CrZnAl2 [P4/mmm] by r2SCAN + SOC => magnetocrystalline anisotropy coefficient -0.059 MJ/m³, magnetocrystalline anisotropy (MCA) -0.021 meV per magnetic atom
FeCo6Zn [P-6m2] by r2SCAN + SOC => magnetocrystalline anisotropy coefficient 2.41 MJ/m³, magnetocrystalline anisotropy (MCA) 0.19 meV per magnetic atom, magnetocrystalline anisotropy field μ₀H_A 3.5 T, hardness parameter κ 1.01, upper limit of the energy product 594 kJ/m³
Rb2KHgF6 [P-1] by r2SCAN => electric field gradient V_zz at Hg -17.1 ×10²¹ V/m², EFG asymmetry parameter η at the Hg site 0.14, magnitude of C_Q(Hg) 160 MHz, maximum mercury nuclear quadrupole resonance (NQR) frequency 80.5 MHz
Cs3CrF6 [C2/m] by r2SCAN + SOC => orbital magnetic moment of chromium with spins along [1 −0.02 0.28] -0.025 μB, orbital magnetic moment of chromium with spins along [0.01 1 0] -0.025 μB
Hf4FeCo [I422] by r2SCAN + SOC => magnetocrystalline anisotropy coefficient 0.048 MJ/m³, magnetocrystalline anisotropy (MCA) 0.016 meV per magnetic atom
Y3RhIr2In2Ge [Amm2], 193Ir Mössbauer spectrum by r2SCAN => iridium quadrupole splitting Δ 5.19 mm/s, electric field gradient V_zz at Ir 32.9 ×10²¹ V/m², EFG asymmetry parameter η at the Ir site 0.37
A-site-ordered perovskite YMn3Al4O12, at 300 kelvin by r2SCAN+U => ω at 50% κ_ph accumulation (100 nm grains) 136 cm-1, ω at 90% κ_ph accumulation (100 nm grains) 453 cm-1
La2Ti2O5S2 [I4/mmm] by HSE06 + SOC => intrinsic thermopower at 900 K -126 uV/K
HfMnRuRh [F-43m] by r2SCAN + SOC => Mn orbital moment for magnetization along [1 −1 1] 0.018 μB, Ru orbital moment for magnetization along [1 −1 1] -0.001 μB, Rh orbital moment for magnetization along [1 −1 1] 0.024 μB, Hf orbital moment for magnetization along [110] -0.005 μB, Mn orbital moment for magnetization along [110] 0.020 μB
Bi2Te3/ZrS2 van der Waals heterostructure by r2SCAN+rVV10 with HSE06 band edges => CBO (Bi2Te3 − ZrS2) -0.239 eV
Ba2RhZn [P63/mmc] by r2SCAN+rVV10 => E_hull 0.0 meV/atom, cohesive energy E_c 3.32 eV/atom, density of states at the Fermi level 0.45 per eV per atom, γ_band 4.20 mJ/(mol K²), ρ_calc 5.19 g/cm^3
Cs2NaPuCl6 [Fm-3m] by r2SCAN+rVV10 => Pu atomic magnetic moment μ(Pu) 4.68 μB
LaSiP3 [P21/c] by HSE06 + SOC => intrinsic conductivity per unit relaxation time (σ/τ) at T = 600 K 4.3e-05 ×10¹⁸ per Ω m s
Y2IrSn4 [Amm2], 193Ir Mössbauer spectrum by r2SCAN => iridium quadrupole splitting Δ 0.71 mm/s, electric field gradient V_zz at Ir 4.34 ×10²¹ V/m², EFG asymmetry parameter η at the Ir site 0.65
51R-SiC, holes by r2SCAN + SOC => 600 K Seebeck coefficient when doped to 1e+18 carriers per cubic centimeter 691 uV/K, 600 K Seebeck coefficient when doped to 1e+19 carriers per cubic centimeter 493 uV/K, 600 K Seebeck coefficient when doped to 1e+20 carriers per cubic centimeter 297 uV/K
AuIrS2 [C2/c], 193Ir Mössbauer spectrum by r2SCAN => iridium quadrupole splitting Δ 3.47 mm/s, electric field gradient V_zz at Ir 20.7 ×10²¹ V/m², EFG asymmetry parameter η at the Ir site 0.74